DFT results

formula  system  functional  remark  initial-state O 1s binding-energy shift from the perfect crystal (one atom 2.9 Å from the defect's centre, the higher in value of 2 sorts there) [eV]  initial-state O 1s binding-energy shift from the perfect crystal (one atom 3.1 Å from the defect's centre, the lower in value of 2 sorts there) [eV]  initial-state O 1s binding-energy shift from the perfect crystal (one atom 3.1 Å from the defect's centre, the higher in value of 2 sorts there) [eV]  initial-state O 1s binding-energy shift from the perfect crystal (one atom 3.2 Å from the defect's centre) [eV]  initial-state O 1s binding-energy shift from the perfect crystal (one atom 3.7 Å from the defect's centre) [eV]  initial-state O 1s binding-energy shift from the perfect crystal (one atom 3.8 Å from the defect's centre) [eV]
baddeleyite-type hafnia  Al(Hf)–Nb(Hf) pair, charge state 0  r²SCAN  such values missed their lab check  -0.09  -0.23  0.43  0.15  -0.19  0.21